Task: estimate the AFQMC on the volume (with the RPA's size correction and r²SCAN's curve) result for monoclinic NbAlO4 (space group C2/m).
Answer: AFQMC equilibrium volume 11.78 Å³ per atom and bulk modulus K calculated with AFQMC 172.8 GPa

Q: What does diffusion Monte Carlo on cohesion (with LDA's fixed nodes, against r²SCAN+rVV10) give for CsSb5Te8 (space group C2/m)?
A: The cohesive energy correction ΔE_coh from diffusion quantum Monte Carlo is -0.13 eV/atom.

Task: estimate the r2SCAN result for GaLa3O6 (space group Cmc2_1).
Answer: B_0 124 GPa

Task: estimate the r2SCAN result for OsMn (space group P-6m2).
Answer: stabilization energy of the lowest collinear or noncollinear state relative to the ferromagnet 283 meV per magnetic atom

Q: What does r2SCAN give for the (221) KBr surface (space group Pm-3m)?
A: The γ_surf is 0.21 J/m2.

Q: What does r²SCAN+rVV10 give for InSnTe (space group R-3m)?
A: The volume is 35.8 Å³ per atom.

Task: estimate the r²SCAN+rVV10 result for the (001) Ga2CuAgTe2Se2 surface (space group C2).
Answer: γ_surf 0.59 J/m2

Task: estimate the r2SCAN result for Al (space group P6/mmm).
Answer: net spin moment 0.00 μ_B/atom

Task: estimate the r²SCAN+DMFT at 600 K with a fixed double counting, paramagnetic result for Ta4Fe4Si7 (space group I4/mmm).
Answer: band gap of the paramagnetic state from DMFT 0.0 eV, DFT+DMFT mass enhancement factor 1.35, coefficient of the T-linear electronic heat capacity per formula unit in DMFT 36.1 mJ/(mol K²), DMFT local moment μ_loc (instantaneous) 1.648 μ_B and local magnetic moment at long times in dynamical mean-field theory 0.36 μ_B

Q: What does PBEsol+DMFT at 600 K with a fixed double counting give for Y3Ni6Al2 (space group Im-3m)?
A: The smaller of the magnetic-ion shares of the valence and conduction band edge states in DMFT, taken as 0 when no gap exists or a wide band sets it is 0.00 %.

Q: What does HSE06 give for LaTlSe2 (space group R-3m)?
A: The theoretical minimum direct energy gap is 2.68 eV and the bandgap calculated with spin–orbit coupling (SOC) is 2.05 eV.

Q: What does HSE06 give for ZnCr2O4 (space group Fd-3m)?
A: The theoretical energy gap is 4.59 eV.

Task: estimate the r2SCAN result for CaRhIn2 (space group Pnma).
Answer: volume 22.3 Å³ per atom

Q: What does r2SCAN give for chalcopyrite ZnSiP2 (space group I-42d)?
A: The heat of formation is -0.40 eV/atom.
Measurements on it find a formation enthalpy of -123.9 kJ/mol.

Q: What does r2SCAN give for As2TeSe2 (space group P2_1/c)?
A: The volumetric mass density is 4.88 g/cm³, the formation energy ΔE_cp relative to the most competing phases is -3 meV per atom and the atomisation energy per atom is 2.71 eV/atom.

Task: estimate the AFQMC on cohesion (against r²SCAN+rVV10) result for chalcopyrite GaCuTe2.
Answer: AFQMC correction to the cohesive energy -0.15 eV/atom

Q: What does r²SCAN+DMFT at 600 K with a fixed double counting give for AlCo3Mn2 (space group P-3m1) (double counting: fixed, bands: r2scan, kelvin: 600)?
A: The smaller of the magnetic-ion shares of the valence and conduction band edge states in DMFT, taken as 0 when no gap exists or a wide band sets it is 0.00 % and the mean persistent Mn moment (DMFT) is 3.16 μ_B.

Q: What does the RPA on formation and cohesion (on r²SCAN's orbitals) give for B1 ZrN (remark: from hcp Zr)?
A: The formation energy in the random phase approximation is -1.846 eV/atom.
Measurements on it find a formation enthalpy of -1.894 eV/atom (298 K).

Q: What does the RPA on a reaction (on r²SCAN's orbitals) give for AlNaH4 (space group I4_1/a)?
A: The RPA mean reaction energy for full H2 release is 0.74 eV per molecule.

Q: What does r2SCAN give for SrCu2O2 (space group I41/amd)?
A: The volumetric mass density is 5.61 g/cm³, the formation energy ΔE_cp relative to the most competing phases is 29 meV per atom and the atomisation energy per atom is 4.58 eV/atom.
When it is measured, the density is 5.51 g/cm³ (single crystal, direct density measurement).

Task: estimate the r2SCAN result for TaTiSb (space group I4/mmm).
Answer: volumetric mass density 9.93 g/cm³, formation energy ΔE_cp relative to the most competing phases 5 meV per atom, atomisation energy per atom 5.46 eV/atom and Fermi-level density of states 0.54 per eV per atom

Q: What does HSE06 give for SnTl2Cl6 (space group Fm-3m)?
A: The theoretical minimum direct energy gap is 3.69 eV.

Q: What does HSE06 give for Li3TbTe3 (space group R-3) (remark: 4f levels left out)?
A: The theoretical minimum direct energy gap is 2.95 eV and the bandgap calculated with spin–orbit coupling (SOC) is 2.23 eV.

Task: estimate the MS2 result for HgRbSb (space group P6_3/mmc).
Answer: volumetric mass density 6.13 g/cm³ and Fermi-level density of states 0.04 per eV per atom